bare MgO(100), recoil ejection of O from the surface, kick 50° from the outward normal at a random open azimuth to the O atom, which has 5 O-Mg bonds to the surface and is outermost, 1.41 nm² cell at 0 K by PBEsol on r2SCAN geometries (remark: not checked against measurements) -> frozen-geometry removal energy E_rem of neutral O 9.54 eV